Task: estimate the GGA-PBEsol result for a neutral Cr_Pd center in a sheet of CrPd2O6 (27 atoms per supercell).
Answer: net spin moment of the cell 8 μB and largest spin moment on one atom 1.778 μB

Q: What does GGA-PBEsol give for Pt2B (Pnnm, no. 58) (remark: without LO-TO splitting)?
A: The highest zone-center phonon frequency is 604 cm⁻¹.

Q: What does GGA-PBEsol give for a neutral Al_Mg center in a sheet of Mg2Al2S2Se3 (36 atoms per supercell)?
A: The work function is 3.25 eV.

Task: estimate the GGA-PBEsol result for a neutral V_Ru center in NbRuGe (P-6m2, no. 187) (36 atoms per supercell).
Answer: density of states within about 0.4 eV of the Fermi level 0.594 states/eV per atom

Task: estimate the PBEsol+DMFT result for MgMnC2O6 (R-3, no. 148).
Answer: largest lasting moment of a d shell in the paramagnet 4.867 μB and largest instantaneous moment of a d shell 4.880 μB

Q: What does MS1 give for a Mg_Ta center in C15 TaCr2 (1 in every 8 substituted) (remark: doubtful: it includes the strain energy of another functional's geometry)?
A: The substitution energy is 1.13 eV.

Task: estimate the WC result for a (100)-oriented Cs2CdGeTe4 surface (I-42m, no. 121) (film thickness 4.5 Å) (remark: doubtful: it includes the strain energy of another functional's geometry).
Answer: surface energy 0.22 J/m²

Q: What does GGA-PBEsol give for a neutral v_V center in Na2NiVF7 (Imma, no. 74) (44-atom cell, μi = μi(pure element)) (remark: not the ground state; doubtful: two programs disagree under PBEsol)?
A: The formation energy is 5.73 eV.

Q: What does PBEsol+SOC give for a neutral V_In center in InGaAl2O6 (R-3, no. 148) (40 atoms per supercell)?
A: The net spin moment of the cell is 2.999 μB, the largest spin moment on one atom is 0.266 μB and the largest orbital moment on one atom, in size is 0.002 μB.

Task: estimate the r²SCAN result for a (001)-oriented LuMoO4Cl surface (P-1, no. 2) (film thickness 13.0 Å).
Answer: surface energy 0.42 J/m²

Q: What does r²SCAN give for TaVCo (Ima2, no. 46)?
A: The formation energy is -0.08 eV per atom.

Task: estimate the HSE06 result for a (100)-oriented U2W surface (I4/mmm, no. 139) (film thickness 5.1 Å).
Answer: work function 3.23 eV

Task: estimate the HSE06 result for PuGa2 (Fd-3m, no. 227).
Answer: calculated band gap 0.00 eV

Task: estimate the HSE06 result for CsHIF7 (P-1, no. 2).
Answer: calculated widest gap near the Fermi level 6.635 eV and calculated gap between filled and empty levels 6.635 eV

Q: What does WC give for a (010)-oriented Ba2PtAs2 surface (C2/m, no. 12) (film thickness 6.4 Å) (remark: doubtful: it includes the strain energy of another functional's geometry)?
A: The surface energy is 0.92 J/m².

Task: estimate the TM result for a sheet of BiRhBr6 (C2, no. 5) (3 ML).
Answer: mean electron effective mass 4.30 electron masses